formula & functional & remark & result \\
\hline
a-HfO$_2$ with a crystalline NbW metal gate & r2SCAN & a learned potential made the glass; this method failed its lab check & effective work function 3.864 eV \\
crystalline Ti on amorphous Al2O3 with 7 O/nm² between them & r2SCAN & a learned potential made the glass; this method failed its lab check & effective work function 3.539 eV \\
a-ZrO$_2$ with an Y$_3$Ba metal gate & r2SCAN & a learned potential made the glass; this method failed a lab check: effective work function on HfO₂ & effective work function 3.540 eV \\
crystalline Pt3Ti on amorphous ZrO2 & r2SCAN & a learned potential made the glass; this method failed its lab check & effective work function 4.380 eV \\
Pt on amorphous SiO2 & r2SCAN & a learned potential made the glass & effective work function 5.114 eV; work function of the parted electrode 5.383 eV; unrelaxed work of separation 0.415 J/m² \\
a-ZrO$_2$ with a crystalline PtTa metal gate, with 7 O/nm² at the interface & r2SCAN & a learned potential made the glass; this method failed its lab check & effective work function 4.355 eV \\
a-Al$_2$O$_3$ with a largely disordered Ba$_3$Pt metal gate, with 2 O/nm² at the interface & r2SCAN & a learned potential made the glass; this method failed its lab check & effective work function 3.069 eV \\
a-Al$_2$O$_3$ with a largely disordered Ba metal gate, with 7 O/nm² at the interface & r2SCAN & a learned potential made the glass; this method failed its lab check & effective work function 3.115 eV \\
a-HfO$_2$ with a crystalline Nb$_3$MoC$_4$ metal gate, with 2 O/nm² at the interface & r2SCAN & a learned potential made the glass; this method failed its lab check & effective work function 4.995 eV \\
a-Al$_2$O$_3$ with a largely disordered AgZn metal gate, with 4.5 O/nm² at the interface & r2SCAN & a learned potential made the glass; this method failed its lab check & effective work function 5.447 eV \\
a-HfO$_2$ with a crystalline Ag$_3$W metal gate, with 4.5 O/nm² at the interface & r2SCAN & a learned potential made the glass; this method failed its lab check & effective work function 5.279 eV \\
a-Al$_2$O$_3$ with a crystalline Ir$_3$Tc metal gate, with 2 O/nm² at the interface & r2SCAN & a learned potential made the glass; this method failed its lab check & effective work function 5.297 eV \\